Calculated properties

Zn₃Ni₂Ca (P6/mmm) by r²SCAN -> abs. cross section per particle volume (small sphere in water, 400–700 nm) 22 μm²/μm³, abs. cross section per particle volume (small sphere in water, 700–1350 nm) 5.5 μm²/μm³
Ga₄PtMg (Cmcm) by r²SCAN -> abs. cross section per particle volume (small sphere in water, 400–700 nm) 10 μm²/μm³, abs. cross section per particle volume (small sphere in water, 700–1350 nm) 3.3 μm²/μm³
Hf4Ni3P8 (P-4m2) by r²SCAN -> abs. cross section per particle volume (small sphere in water, 400–700 nm) 14 μm²/μm³, abs. cross section per particle volume (small sphere in water, 700–1350 nm) 4.4 μm²/μm³
InPd₆Mg (I4mm) by r²SCAN -> abs. cross section per particle volume (small sphere in water, 400–700 nm) 18 μm²/μm³, abs. cross section per particle volume (small sphere in water, 700–1350 nm) 4.2 μm²/μm³
In₃CuY₂ (P3m1) by r²SCAN -> abs. cross section per particle volume (small sphere in water, 400–700 nm) 13 μm²/μm³, abs. cross section per particle volume (small sphere in water, 700–1350 nm) 3.4 μm²/μm³
RuCo₂Hf₃ (P4/mmm) by r²SCAN -> abs. cross section per particle volume (small sphere in water, 400–700 nm) 10 μm²/μm³, abs. cross section per particle volume (small sphere in water, 700–1350 nm) 6.1 μm²/μm³
BiSbP (P-1) by r2SCAN+rVV10 -> abs. cross section per particle volume (small sphere in water, 400–700 nm) 11 μm²/μm³, abs. cross section per particle volume (small sphere in water, 700–1350 nm) 3.3 μm²/μm³
Mn₄CuS₈ (F-43m) by r²SCAN -> abs. cross section per particle volume (small sphere in water, 400–700 nm) 16 μm²/μm³, abs. cross section per particle volume (small sphere in water, 700–1350 nm) 5.8 μm²/μm³